crystal  space group  system  functional  remark  result
germanium  -  O_i migration, net charge 0  CCSD(T) embedded in RPA+  At the highest saddle the closed shell isn't the lowest electronic state; HSE06's gap at that k-point is only 0.46 eV in one structure, and the RPA is unsure at small gaps; The program warned of gap_may_close; The program warned of embedding_orbital_count_uncertain and gap_may_close  migration barrier in all three dimensions 2.11 eV
stannite-type copper cobalt tin sulfide  -  Cu_i migration, ion charge: 1, path: the easiest  HSE06 on a learned potential's paths  -  activation energy for migration 0.25 eV
aluminum oxide  -  vacancy-mediated chlorine diffusion on the oxygen sublattice, θ-phase, triply positive  RPA+ on r2SCAN's orbitals  this method missed its lab check  diffusion barrier along [0 1 0] 2.43 eV
gallium phosphide  -  Cu_i migration, singly positive  r²SCAN  -  energy barrier for three-dimensional migration 0.48 eV
boron arsenide  -  Ni_i migration, zinc-blende, net charge 0  CCSD(T) embedded in RPA+  The region's orbitals weren't clearly set apart from the rest in both structures, so the two regions may not be alike; It changes RPA+ by unusually much, and no larger region or basis confirmed that; this method missed its lab check  migration barrier in all three dimensions 0.79 eV
KRaGdWO6  F-43m, no. 216  O_i migration, ion charge: -2, path: the easiest  HSE06 on a learned potential's paths  -  activation energy for migration 1.25 eV
tin monoxide  P4/nmm, no. 129  B_i migration, tetragonal, singly positive  HSE06  r2SCAN's barrier changed by +0.57 eV from the smaller supercell to the larger, so it may not be converged in the cell's size  E_mig within the (0 0 1) plane 1.30 eV
molybdenum disulphide  P6_3/mmc, no. 194  Br_i migration, bulk 2H, singly positive  HSE06  The test that the top is a first-order saddle didn't settle  E_mig within the (0 0 1) plane 0.25 eV